{"formula": "trigonal HfPt2Se5Te", "sg": "P3m1", "xc": "rVV10", "lowest optical phonon frequency at Γ (imaginary shown as negative) [cm^-1]": 21.19}
{"formula": "tetragonal BaO2", "sg": "I4/mmm", "case": "-1% uniaxial strain along [100]", "xc": "HSE06", "calculated bandgap energy [eV]": 3.90}
{"formula": "cubic TaIrSi", "sg": "F-43m", "xc": "rev-vdW-DF2", "remark": "without LO-TO splitting", "highest phonon wavenumber at q = 0 (without LO–TO splitting) [cm^-1]": 284}
{"formula": "trigonal YBi3Se4F4", "sg": "P3m1", "xc": "HSE06+D3(BJ)", "incompressibility [GPa]": 42}
{"formula": "W2Zr2S7Se", "sg": "P3m1", "case": "on the lattice of W2Mo2S7Se", "xc": "TM", "density of states within about 0.4 eV of the Fermi energy [states/eV per atom]": 0.327}
{"formula": "CsRbKP", "sg": "F-43m", "xc": "r2SCANh", "calculated bandgap energy [eV]": 2.00}
{"formula": "triclinic AgZn2I5", "sg": "P1", "case": "at a pressure of 3 GPa", "xc": "r2SCAN", "remark": "without LO-TO splitting", "highest phonon wavenumber at q = 0 (without LO–TO splitting) [cm^-1]": 209}
{"formula": "TiSi3C4", "sg": "Pmm2", "case": "+1% biaxial strain in the (001) plane, other dimensions held", "xc": "r2SCAN", "remark": "without LO-TO splitting", "highest phonon wavenumber at q = 0 (without LO–TO splitting) [cm^-1]": 829}